Calculated properties

We ran hybrid DFT (HSE06) on interstitial H complexed with a Si monovacancy in sinoite (disilicon dinitride oxide) (charge -2, spin 1/2, about C1 symmetry, nucleus: H with 1 O at 1.01 Å, part of the defect, 2.55 Å from the atom with the most spin) and found that its ¹H isotropic hyperfine coupling constant is 0.08 MHz, its axial component b of the ¹H hyperfine tensor (with A∥ = a + 2b) is 3.76 MHz and its net spin within the atom's Voronoi cell is 0.001 electrons. We ran HSE06 on r2SCAN+rVV10 geometries on Sc-doped monoclinic Hf$_{0.5}$Zr$_{0.5}$O$_2$ (P21/c) with Sc on 12.5% of cation sites and charge-compensating vacancies on 3.12% of O sites (polar-phase (001) in-plane lattice, ε$_∥$ = -2%, this phase in its lowest-energy epitaxial orientation, single quasirandom Hf$_{14}$Zr$_{14}$Sc$_4$O$_{62}$ supercell) (remark: not checked against measurements) and found that its theoretical E$_g$ (counting any defect levels) is 5.10 eV. We ran ωB97M-V/SMD//B3LYP-D4 with no outer waters on aqueous [Ru(SO4)(H2O)5]⁺ (octahedral, doublet, ligand bound by 1 sulfuryl O; ligand, in any protonation state: sulfate) and found that its highest occupied orbital eigenvalue ε$_H$ is -10.056 eV, its LUMO energy level (E$_{LUMO}$, potentially a diffuse state) is -1.352 eV, its solvation free energy (continuum model) is -562.6 kJ/mol and its total dipole moment (COM origin) is 28.18 D. We ran scalar-relativistic r2SCAN on an isolated neutral S–Ga atom pair (lowest-energy state found, separate α and β spatial orbitals) and found that its net number of unpaired spins at a separation of 1.1 Å is 1, its net number of unpaired spins at a separation of 1.2 Å is 1, its net number of unpaired spins at a separation of 1.3 Å is 1, its net number of unpaired spins at a separation of 1.4 Å is 1, its net number of unpaired spins at a separation of 1.5 Å is 1 and its net number of unpaired spins at a separation of 1.6 Å is 1. We ran scalar-relativistic CCSD(T) on an isolated neutral He–Os atom pair (lowest-energy state found, separate α and β spatial orbitals) (remark: unlike r2SCAN's) and found that its net number of unpaired spins at a separation of 0.8 Å is 2, its net number of unpaired spins at a separation of 0.9 Å is 2, its net number of unpaired spins at a separation of 1 Å is 2, its net number of unpaired spins at a separation of 1.1 Å is 2 and its net number of unpaired spins at a separation of 1.2 Å is 2. When an O atom (bonded to 1 In, 1 Ga and 1 Zn; 2.95 Å from the defect) at an O vacancy (charge 0; the missing O was bonded to 2 In and 2 Zn; nearest metals In at 1.4 Å, Zn at 2.2 Å, Zn at 2.6 Å, Zn at 2.6 Å and In at 2.7 Å) in amorphous In-Ga-Zn oxide (In:Ga:Zn = 5:1:6) is calculated with HSE06 on r2SCAN geometries (remark: such values missed their lab check; a learned potential made the glass), the ¹⁷O quadrupolar coupling constant C_Q is 5.15 MHz. When the reaction 1/2 N2(g) → N(surface) on initially bare Mo(110), after adsorbing 7.2 N per nm² (0.84 nm² cell) is calculated with rev-vdW-DF2//r2SCAN+rVV10 (remark: r2SCAN+rVV10 missed its lab check), the mean energy change of the reaction on going from zero to this coverage is -1.77 eV and the average ΔE of reaction over the coverage range from 4.8 per nm² to the present coverage is -1.56 eV. When the reaction RhCl(PF3)2* → RhCl(PF3)* + PF3* on Rh(111) precovered with 5.1 H per nm² (1.57 nm² cell) is calculated with rev-vdW-DF2 (remark: this method missed its lab check on clean surfaces' barriers; it may split as it lands), the activation barrier relative to the adsorbed reactant is 0.28 eV. When the gas-phase dissociative electron attachment e⁻ + TiCpMe → TiMe + Cp⁻ is calculated with CCSD(T)//ωB97X-D3(BJ) (remark: not checked against measurements), the thermochemical threshold at 0 K is 2.84 eV. When a surface Ni atom (bonded to 4 Si, and to Cl of the adsorbate; 0.2 Å above the adsorbate-free surface's top heavy atom) beside reacted TaCl5 (split into Cl3Ta (on Ni and Si) and 2 × Cl (on Si)) on clean NiSi(010) (Pnma setting, b the shortest axis) (adsorption density 0.89 nm⁻²) is calculated with PBEsol ΔSCF on r2SCAN+rVV10 geometries (remark: its lab check passed, but had no case like this; the thin slab distorts; the surface is metastable, as it has a lower form; its calibration, in a metal, may not carry over; other products may be lower), the Ni 2p3/2 BE (vs. E$_F$, one-point calibration to experiment) is 852.86 eV. When the reaction CH2NH2* → CH2NH* + H* on Si-terminated PtSi(011) (axes b < a < c) is calculated with RPBE//rev-vdW-DF2, the activation barrier relative to the adsorbed reactant is 1.02 eV. When tricarbonyl(trimethylenemethane)ruthenium adsorbed on a full inhibitor layer of aniline (bound by aniline + OH* → C6H6N* + H2O; 4.2 per nm²) on Cu$_2$O(100) model of the Cu native oxide, with 5.6 bridging OH sites per nm² (supercell area of 1.43 nm²) is calculated with r2SCAN+rVV10 (remark: not checked against measurements), the ΔE$_{ads}$ for the molecularly adsorbed state (negative = stable) is -0.52 eV. When an O atom (bonded to 1 Ga and 3 Zn at 1.82 to 2.35 Å) in amorphous InGaZnO4 (cooled at 270 K/ps) (defect-free, quenched sample 5) is calculated with DFT (r2SCAN) (remark: such values missed their lab check; a learned potential made the glass), the ¹⁷O quadrupolar coupling constant C_Q is 3.35 MHz and the electric field gradient asymmetry parameter is 0.50. We ran optB88-vdW//rev-vdW-DF2 on *CH$_2$CH → *CH$_2$C + *H on CoSi$_2$(111) (Si-terminated) (remark: the same calculation in rev-vdW-DF2 missed its lab check) and found that its activation barrier relative to the adsorbed reactant is 1.17 eV. When polar orthorhombic (Pca21) HfO$_2$ with In on 3.12% of the cation sites and Nb on 3.12% of the cation sites (σ = 0, one Hf$_{30}$InNbO$_{64}$ SQS supercell, coherent polarization reversal with polar/spacer layer exchange) is calculated with DFT-PBEsol (remark: the same calculation in r2SCAN+rVV10 missed its lab check; real films switch at far lower fields), the forward intrinsic coercive field (maximum-slope estimate from the switching path) is 15.0 MV/cm and the intrinsic coercive field for backward switching, from the steepest slope of the energy path is 14.9 MV/cm. We ran r2SCAN on r2SCAN+rVV10 geometries on an Al atom (bonded to 2 C and Cl, and to 2 Ru and Al of the surface) of intact adsorbed AlMe2Cl on RuAl(110) (clean surface) (adsorption density 1.00 nm⁻²) (remark: at best metastable, as a reacted form is lower) and found that its initial-state Bader charge of Al (no core hole) is 2.15 e, its Q$_{Bader}$ of Al (final state, incl. core-hole charge) is 1.51 e and its Bader electrons gained by the adsorbate upon core-hole creation (overestimates the charge transfer) is 1.30.